Compound  Space group  Theory  Result
Tl$_2$NiPu$_3$O$_{12}$  P$\bar{1}$  r²SCAN+U  nearest neighbours (Pu–O) 1.83 Å; nearest neighbours (Ni–O) 2.00 Å; nearest neighbours (Tl–O) 2.72 Å
CaBi$_2$O$_5$  Pbca  DFT-r2SCAN  nearest neighbours (Bi–O) 2.03 Å; nearest neighbours (Ca–O) 2.27 Å
Ti2WRh9  R3m  DFT-r2SCAN  nearest neighbours (Ti–Rh) 2.66 Å; nearest neighbours (W–Rh) 2.66 Å; nearest neighbours (Rh–Rh) 2.68 Å
Ca$_2$Mg$_5$Ag$_4$  Fmmm  DFT-r2SCAN  nearest neighbours (Mg–Ag) 2.75 Å; nearest neighbours (Mg–Mg) 2.86 Å; nearest neighbours (Ca–Ag) 3.35 Å
Ba$_6$Pt$_2$HI$_3$  C2/m  r²SCAN+rVV10  nearest neighbours (Ba–H) 3.08 Å; nearest neighbours (Ba–Pt) 3.10 Å; nearest neighbours (Ba–I) 3.64 Å
La2CuTiO6  P21/c  DFT-r2SCAN  nearest neighbours (Ti–O) 1.94 Å; nearest neighbours (Cu–O) 1.95 Å; nearest neighbours (La–O) 2.41 Å
NbRhSe$_4$  Pmn2$_1$  r²SCAN+rVV10  nearest neighbours (Nb–Se) 2.45 Å; nearest neighbours (Rh–Se) 2.48 Å
TlPdH$_2$Cl$_8$  P$\bar{1}$  r²SCAN+rVV10  nearest neighbours (H–Cl) 1.40 Å; nearest neighbours (Pd–Cl) 2.33 Å; nearest neighbours (Tl–Cl) 2.51 Å